Computed values

We ran scalar-relativistic PBE0 on an isolated neutral Li–Pt atom pair (lowest state found, referenced to the free atoms) (remark: not checked against measurements; lacks spin-orbit coupling, which matters here) and found that its interaction energy (0.7 Å apart) is 123.9 eV, its interaction energy (0.8 Å apart) is 74.10 eV, its interaction energy (0.9 Å apart) is 44.65 eV, its interaction energy (1 Å apart) is 26.95 eV, its interaction energy (1.1 Å apart) is 16.22 eV and its interaction energy (1.2 Å apart) is 9.663 eV. When an isolated pair of neutral Zn and Nb atoms (lowest electronic state found, relative to the separate atoms) is calculated with scalar-relativistic CCSD(T) (remark: not checked against measurements), the interaction energy (0.9 Å apart) is 205.5 eV, the interaction energy (1 Å apart) is 130.7 eV, the interaction energy (1.1 Å apart) is 84.50 eV, the interaction energy (1.2 Å apart) is 55.20 eV, the interaction energy (1.3 Å apart) is 36.48 eV and the interaction energy (1.4 Å apart) is 24.46 eV. When an isolated pair of neutral Mn and Lu atoms (lowest electronic state found, relative to the separate atoms) is calculated with scalar-relativistic Hartree-Fock (remark: not checked against measurements), the interaction energy (1.3 Å apart) is 36.50 eV, the interaction energy (1.4 Å apart) is 25.40 eV, the interaction energy (1.5 Å apart) is 17.78 eV, the interaction energy (1.6 Å apart) is 12.84 eV, the interaction energy (1.8 Å apart) is 7.058 eV and the interaction energy (2 Å apart) is 3.989 eV. We ran scalar-relativistic LDA on an isolated neutral P–Y atom pair (lowest state found, referenced to the free atoms) (remark: not checked against measurements) and found that its interaction energy (1.1 Å apart) is 73.63 eV, its interaction energy (1.2 Å apart) is 47.03 eV, its interaction energy (1.3 Å apart) is 29.64 eV, its interaction energy (1.4 Å apart) is 18.45 eV, its interaction energy (1.5 Å apart) is 11.20 eV and its interaction energy (1.6 Å apart) is 5.993 eV. We ran scalar-relativistic LDA on an isolated pair of neutral He and Xe atoms (lowest electronic state found, relative to the separate atoms) (remark: the same calculation in r2SCAN missed its lab check on noble gases' repulsion below 80 eV) and found that its interaction energy (0.8 Å apart) is 68.68 eV, its interaction energy (0.9 Å apart) is 46.03 eV, its interaction energy (1 Å apart) is 32.14 eV, its interaction energy (1.1 Å apart) is 23.24 eV, its interaction energy (1.2 Å apart) is 17.14 eV and its interaction energy (1.3 Å apart) is 12.72 eV. When an isolated neutral Ni–Xe atom pair (lowest state found, referenced to the free atoms) is calculated with scalar-relativistic CCSD(T) (remark: not checked against measurements), the interaction energy (2.4 Å apart) is 0.392 eV and the interaction energy (2.6 Å apart) is 0.230 eV. We ran scalar-relativistic CCSD(T) on an isolated neutral Ga–Cs atom pair (lowest state found, referenced to the free atoms) (remark: not checked against measurements) and found that its interaction energy (2.8 Å apart) is -0.099 eV. When an isolated neutral K–Sb atom pair (lowest state found, referenced to the free atoms) is calculated with scalar-relativistic ωB97M-V (remark: not checked against measurements), the interaction energy (0.6 Å apart) is 1007.7 eV, the interaction energy (0.7 Å apart) is 597.2 eV, the interaction energy (0.8 Å apart) is 374.1 eV, the interaction energy (0.9 Å apart) is 247.0 eV, the interaction energy (1 Å apart) is 168.1 eV and the interaction energy (1.1 Å apart) is 116.0 eV. When an isolated neutral Al–Zn atom pair (lowest state found, referenced to the free atoms) is calculated with scalar-relativistic r²SCAN (remark: not checked against measurements), the interaction energy (0.2 Å apart) is 7449.4 eV, the interaction energy (0.25 Å apart) is 4715.7 eV, the interaction energy (0.3 Å apart) is 3081.5 eV, the interaction energy (0.35 Å apart) is 2088.3 eV, the interaction energy (0.4 Å apart) is 1456.4 eV and the interaction energy (0.45 Å apart) is 1043.9 eV. When an isolated pair of neutral Cr and Ge atoms (lowest electronic state found, relative to the separate atoms) is calculated with scalar-relativistic ωB97M-V (remark: not checked against measurements), the interaction energy (0.6 Å apart) is 680.1 eV, the interaction energy (0.7 Å apart) is 404.8 eV, the interaction energy (0.8 Å apart) is 252.8 eV, the interaction energy (0.9 Å apart) is 159.4 eV, the interaction energy (1 Å apart) is 100.7 eV and the interaction energy (1.1 Å apart) is 64.13 eV. We ran scalar-relativistic ωB97M-V on an isolated neutral He–Ta atom pair (lowest state found, referenced to the free atoms) (remark: not checked against measurements; lacks spin-orbit coupling, which matters here) and found that its interaction energy (3.25 Å apart) is 0.031 eV. We ran scalar-relativistic LDA on an isolated pair of neutral Na and Al atoms (lowest electronic state found, relative to the separate atoms) (remark: not checked against measurements) and found that its interaction energy (0.8 Å apart) is 92.03 eV, its interaction energy (0.9 Å apart) is 56.12 eV, its interaction energy (1 Å apart) is 35.56 eV, its interaction energy (1.1 Å apart) is 23.51 eV, its interaction energy (1.2 Å apart) is 16.20 eV and its interaction energy (1.3 Å apart) is 11.58 eV.